[LDA] Ti2MnTe6, freestanding sheet: mean density of states in a window of roughly ±0.4 eV centred on EF = 0.554 states/eV per atom, DOS spin polarization near EF = -19.23 %, largest atomic spin magnetic moment = 2.552 μ_B